Simulation summary

- AgCuCdSiSe4 [I-4]: PBE0 computed smallest direct gap 2.052 eV
- Ti3Ni3Ge2Si [Imm2], fixed Ti3Pt3Ge2Si cell: LMBJ computed smallest direct gap 0.659 eV